## Y3RuGe3 [C2/m, No. 12]
r2SCAN meta-GGA results
mean Bader charge (Y): 1.58 e
mean Bader charge (Ru): -1.02 e
mean Bader charge (Ge): -1.24 e

## AgCrTaS4 [Imma, No. 74]
r2SCAN meta-GGA results
elastic constant (C44): 31.0 GPa
elastic constant (C55): 31.9 GPa
elastic constant (C66): 15.3 GPa

## BaSr2F8 [Immm, No. 71]
r2SCAN meta-GGA results
remark: metallic, and in good metals electrons carry most of the heat
bulk over shear modulus: 2.46
longitudinal sound speed: 4.56 km/s
transverse sound speed: 2.34 km/s
mean sound speed: 2.62 km/s
Debye temperature: 318 K
minimum lattice thermal conductivity: 0.85 W/(m K)

## BaS6 [Pbca, No. 61]
HSE06 hybrid DFT results
computed band gap: 1.91 eV